compound	case	method	contribution of vanadium 3d atomic orbitals to the molecular orbital holding the excess electron in the rearranged anion [%]	contribution of chlorine 3p atomic orbitals to the molecular orbital holding the excess electron in the rearranged anion [%]	RMS radius of the excess-electron orbital in the rearranged anion [Å]
gaseous V(tBu)Cl3	name: (tert-butyl)trichlorovanadium	ωB97M-V//ωB97X-D3(BJ)	81	15	1.3